Calculations on the band of the symmetric C-H stretch of CH3 bonded to Si (2 modes per cell) at the reacting site before the step O-H* + O-SiMe2(NMe2)* → (O)2SiMe2* + HNMe2 (earlier: SiMe2(NMe2)2 binds at O-H and loses NMe2 as HNMe2) on OH-terminated amorphous SiO$_{2}$ (4.1 OH nm⁻²) (1.5 nm² supercell) with r²SCAN+rVV10 (remark: such values missed their lab check in r2SCAN+rVV10; one small patch, and a learned potential made the glass) yield a ν̃_harm of the band's lowest-wavenumber component of 3007 1/cm and a ν̃_harm of the band's highest-wavenumber component of 3016 1/cm.

With r²SCAN+rVV10, we obtain for the band of the Si-Cl stretch of Cl bonded to Si (2 modes per cell) at the reacting site after the step SiH2Cl2(g) → SiH2Cl* + Cl* (at the two atoms of one dimer (bare Si and bare Sn)) on Si(001)-(2×1):H surface (termination intact outside the sites involved) (2.4 nm² supercell) (remark: the product may have lower forms) a ν̃_harm of the band's lowest-wavenumber component of 518 1/cm and a ν̃_harm of the band's highest-wavenumber component of 534 1/cm.

Calculations on the band of the rock of CH3 bonded to Si (the highest in wavenumber of 3 such; 3 modes per cell) at the reacting site after the step O-H* + SiMe3(NMe2) → O-SiMe3* + HNMe2 on hydroxylated MgO(111), with 13.1 bridging OH per nm² (0.9 nm² supercell) with r²SCAN+rVV10 (remark: such values missed their lab check in r2SCAN+rVV10; the product may have lower forms) yield a ν̃_harm of the band's lowest-wavenumber component of 826 1/cm and a ν̃_harm of the band's highest-wavenumber component of 835 1/cm.

With r²SCAN+rVV10, we obtain for the band of the antisymmetric Ru-O stretch of O bonded to three Ru (8 modes per cell) on Ru(0001), with a quarter layer of O in hcp hollows (2×2) (1.0 nm² supercell) (remark: such values missed their lab check in r2SCAN+rVV10) a ν̃_harm of the band's lowest-wavenumber component of 407 1/cm and a ν̃_harm of the band's highest-wavenumber component of 429 1/cm.

Calculations on the band of the antisymmetric deformation of CH3 bonded to Si (6 modes per cell) at the reacting site after the step N-H* + SiMe3(NMe2) → N-SiMe3* + HNMe2 on (NH$_{2}$ + H)/AlN(10$\bar{1}$0) at full coverage (one NH$_{2}$ atop each surface Al, one H atop each surface N) (0.9 nm² supercell) with r²SCAN+rVV10 (remark: the product may have lower forms) yield a ν̃_harm of the band's lowest-wavenumber component of 1428 1/cm, a ν̃_harm of the band's highest-wavenumber component of 1457 1/cm, a harmonic frequency ω seen with the IR field perpendicular to the surface plane of 1455 1/cm and an infrared absorption wavenumber (harmonic approx., in-plane field) of 1441 1/cm.

With r²SCAN+rVV10, we obtain for the band of the C-H stretch of CH3 bonded to N (the higher in wavenumber of 2 such; 2 modes per cell) at the reacting site after the step N-H* + SiMe2(NMe2)2 → N-SiMe2(NMe2)* + HNMe2 on β-Si$_{3}$N$_{4}$(0001) surface terminated with 6.0 NH$_{2}$ and 6.0 NH per nm² (1.5 nm² supercell) (remark: such values missed their lab check in r2SCAN+rVV10; the product may have lower forms) a ν̃_harm of the band's lowest-wavenumber component of 2979 1/cm and a ν̃_harm of the band's highest-wavenumber component of 2998 1/cm.

With r²SCAN+rVV10, we obtain for the band of the bend of NH bonded to three Ga (the higher in wavenumber of 2 such; 10 modes per cell) on GaN(10-10), with one OH on each top Ga and one H on each top N (1.0 nm² cell) a ν̃_harm of the band's lowest-wavenumber component of 974 1/cm and a ν̃_harm of the band's highest-wavenumber component of 1063 1/cm.

With r²SCAN+rVV10, we obtain for the band of the rock of CH3 bonded to Si (mixed with the antisymmetric Si-C stretch of CH3 bonded to Si; the 2nd highest in wavenumber of 3 such; 2 modes per cell) at the reacting site after the step O-H* + SiMe3(NMe2) → O-SiMe3* + HNMe2 on hydroxylated (0001) surface of wurtzite ZnO with 5.6 bridging OH groups per nm² (1.1 nm² supercell) (remark: such values missed their lab check in r2SCAN+rVV10; the slab has an unscreened polarization field; the product may have lower forms) a ν̃_harm of the band's lowest-wavenumber component of 741 1/cm and a ν̃_harm of the band's highest-wavenumber component of 751 1/cm.

Calculations on the band of the antisymmetric Si-C stretch of CH3 bonded to Si (mixed with the rock of CH3 bonded to Si; 2 modes per cell) at the reacting site after the step O-H* + SiMe3(NMe2) → O-SiMe3* + HNMe2 on hydroxyl-terminated α-Al$_{2}$O$_{3}$(0001) (15.3 μ-OH/nm²) (1.4 nm² supercell) with r²SCAN+rVV10 (remark: such values missed their lab check in r2SCAN+rVV10; the product may have lower forms) yield a ν̃_harm of the band's lowest-wavenumber component of 655 1/cm and a ν̃_harm of the band's highest-wavenumber component of 670 1/cm.

With r²SCAN+rVV10, we obtain for the band of the bend of GeH bonded to Ge and two Si (2 modes per cell) at the reacting site after the step Si-H* + Hf(NMe2)4 → Si-Hf(NMe2)3* + HNMe2 on Si0.5Ge0.5(100)-(2×1), with one H on each dimer atom (1.2 nm² cell) (remark: one random arrangement of the alloy; the product may have lower forms) a ν̃_harm of the band's lowest-wavenumber component of 550 1/cm and a ν̃_harm of the band's highest-wavenumber component of 576 1/cm.

With r²SCAN+rVV10, we obtain for the band of the antisymmetric deformation of CH3 bonded to Si (6 modes per cell) at the reacting site after the step O-H* + SiMe3Cl → O-SiMe3* + HCl on hydroxylated ($\bar{1}$11) surface of monoclinic HfO$_{2}$ with 2.3 terminal OH/nm² and 2.3 bridging OH/nm² (1.3 nm² supercell) (remark: such values missed their lab check in r2SCAN+rVV10; the product may have lower forms) a ν̃_harm of the band's lowest-wavenumber component of 1438 1/cm, a ν̃_harm of the band's highest-wavenumber component of 1483 1/cm, a harmonic frequency ω seen with the IR field perpendicular to the surface plane of 1462 1/cm and an infrared absorption wavenumber (harmonic approx., in-plane field) of 1455 1/cm.

Calculations on the band of the antisymmetric C-H stretch of CH3 bonded to N (the lower in wavenumber of 2 such; 9 modes per cell) at the reacting site after the step O-H* + Hf(NMe2)4 → O-Hf(NMe2)3* + HNMe2 on Ge(100)-2×1 saturated with one OH and one H per dimer (OH groups aligned on one side of the row) (1.3 nm² supercell) with r²SCAN+rVV10 (remark: the product may have lower forms) yield a ν̃_harm of the band's lowest-wavenumber component of 2970 1/cm and a ν̃_harm of the band's highest-wavenumber component of 3019 1/cm.